DFT (PBEsol) run on Ba3SrSi8 (C2/m) finished: electronic DOS in a window of about ±0.4 eV centered on the Fermi energy = 0.337 states/eV per atom
r2SCAN meta-GGA run on fcc cobalt, Sn(Co), substituted fraction x = 1/27 finished: electronic DOS in a window of about ±0.4 eV centered on the Fermi energy = 0.773 states/eV per atom, spin polarization around the Fermi energy = -63.48 %, maximum local spin moment = 1.935 μ_B